{"compound": "amorphous InGaZnO4 of low density (5.53 g/cm³)", "system": "O atom (bonded to 2 Ga and 1 Zn; 3.68 Å from the defect) at interstitial H (charge +1; as a hydroxyl; nearest metals Ga at 2.4 Å, Ga at 2.5 Å, In at 2.7 Å, Ga at 2.8 Å and In at 3.5 Å)", "method": "r2SCAN meta-GGA", "remark": "not checked against measurements; a learned potential made the glass; without the cell's charged background, about 0.2 eV higher per unit of positive charge; with the core hole its sign may differ", "initial-state O 1s binding-energy shift (relative to its element's mean in the defect-free film) [eV]": -0.19, "initial-state O 1s binding-energy shift (relative to the same atom without the defect) [eV]": 0.17}